Computed values

r²SCAN+rVV10 gives Tl2CeU2Se6 [C2/m] a number of electrons in occupied 6s states per Tl atom of 1.9, a centroid of the occupied Tl 6s PDOS (EF = 0) of -5.30 eV, a number of electrons in occupied 6p states per Tl atom of 0.9, a number of electrons in occupied 5d states per Ce atom of 1.7, a number of electrons in occupied 4f states per Ce atom of 1.2 and a centroid of the occupied Ce 4f PDOS (EF = 0) of -0.40 eV.
GW (G0W0 from r²SCAN) gives palmierite-type Ba3Nb2O8 [R-3m] a computed electronic band gap of 6.7 eV.
r²SCAN+rVV10 predicts that LuGeTe3 [P-31m] has a mean Lu Bader volume of 16.2 Å³, a mean Ge Bader volume of 19.5 Å³ and a mean Te Bader volume of 42.5 Å³.
DFT-r2SCAN predicts that La3CoGaS7 [P6_3] has a maximum spin moment within an atomic sphere of 2.41 μ_B and an energy change from the most favourable altermagnetic order to the most favourable competing order of -12 meV per magnetic atom.
DFT-r2SCAN predicts that Sr2Ag6ZnIn [C2/m] has a number of electrons in occupied 5p states per In atom of 3.0 and a centroid of the occupied In 5p PDOS (EF = 0) of -2.08 eV.
DFT-r2SCAN gives NiPt4Zn5 [P4/mmm] an E_f of -0.5 eV per atom.
DFT-r2SCAN predicts that Nb3MoRu [Cmcm] has an E_f of -0.3 eV per atom.
r²SCAN+rVV10 gives C14H12Cl2Cu2N6 [C2/c] an electron mass 14° off the c-axis of 2.4 mₑ and an effective electron mass at 14° to the a* axis of 3.5 mₑ.
r²SCAN+U+rVV10 predicts that KAgCo2Cl6 [C2/c] has a nearest-neighbour Co–Cl distance of 2.24 Å, a nearest-neighbour Ag–Cl distance of 2.69 Å and a nearest-neighbour K–Cl distance of 3.11 Å.
DFT-r2SCAN gives Sr2Cu3AgGe4 [P-4m2] an average Bader charge of Sr of 1.38 e, an average Bader charge of Cu of -0.24 e, an average Bader charge of Ag of -0.36 e and an average Bader charge of Ge of -0.42 e.
r²SCAN+U+rVV10 predicts that Rb2CaNiBr6 [Fm-3m] has an energy separation to the next valence band of the same spin of 0.00 eV.
DFT-r2SCAN gives MgNiIn4 [Cmcm] a number of electrons in occupied 3d states per Ni atom of 9.0, a centroid of the occupied Ni 3d PDOS (EF = 0) of -1.82 eV, a number of electrons in occupied 5s states per In atom of 1.2, a centroid of the occupied In 5s PDOS (EF = 0) of -5.67 eV, a number of electrons in occupied 5p states per In atom of 2.2 and a centroid of the occupied In 5p PDOS (EF = 0) of -3.52 eV.
r²SCAN+rVV10 predicts that U(C2O4)2·2H2O [C2/c] has a nearest-neighbour H–O distance of 0.97 Å, a nearest-neighbour C–O distance of 1.25 Å and a nearest-neighbour U–O distance of 2.37 Å.
DFT-r2SCAN predicts that YZr2Al [Cmcm] has a L* value of 76, a redness (a*) of 3, a CIE b* of -3 and a C* (CIELAB color) of 4.
DFT-r2SCAN predicts that Rh2PtB2 [Cc] has an unscreened Drude plasma energy of 3.14 eV, a smallest principal Drude plasma energy ħω_p of 3.00 eV, a lowest plasmon energy of 23.26 eV, an αs (opaque sample) of 45 %, a fraction of daylight transmitted by a 10-nm-thick film of 32 % and a spectral width of the hyperbolic regime of 0.00 eV.
DFT-r2SCAN predicts that CuZn2GaS4 [I-42m] has a bulk-to-shear modulus ratio of 2.19, a longitudinal acoustic velocity of 5.55 km/s, a transverse sound velocity of 2.96 km/s, a Debye velocity of 3.30 km/s, a ΘD of 368 K and a minimum lattice thermal conductivity κ_min of 0.89 W/m·K.
DFT-r2SCAN gives Ti5Ru4Pd [P4/mmm] an avg. Im ε_inter for λ from 800 to 2500 nm of 30.
DFT-r2SCAN predicts that 193Ir Mössbauer spectroscopy of Na4Rh3IrSe8 [R-3m] has an Ir isomer shift relative to Ir metal of -1.02 mm/s.
DFT-r2SCAN predicts that Sc3Mn2RhSi3 [Amm2] has an EFG Vzz (Mn) of -3.37 ×10²¹ V/m², a η of the EFG at Mn of 0.13, an absolute value of the nuclear quadrupole coupling constant of manganese of 26.9 MHz, a highest pure quadrupole resonance frequency of manganese of 8.04 MHz, an EFG Vzz (Rh) of -1.10 ×10²¹ V/m² and a η of the EFG at Rh of 0.36.
DFT-HSE06 gives CsErSiS4 [P2_12_12_1] (remark: 4f levels left out) a computed smallest direct band-gap energy Eg,dir of 4.00 eV.
r²SCAN+rVV10 gives Ge3Sb2O9 [P6_3/m] an ab-plane hole mass of 2.1 mₑ and a mh* along c of 1.1 mₑ.
DFT-HSE06 predicts that La6Ti3O5Se9 [C2/m] has a computed smallest direct band-gap energy Eg,dir of 0.90 eV.
DFT-r2SCAN gives TlRa2SbO6 [Fm-3m] a L* value of 45, a redness (a*) of 0.00, a CIE b* of 0.00 and a C* (CIELAB color) of 0.00.
DFT-r2SCAN predicts that Mg6Ag10In [P-31m] has an absolute value of the nuclear quadrupole coupling constant of indium of 132 MHz and a highest pure quadrupole resonance frequency of indium of 22.1 MHz.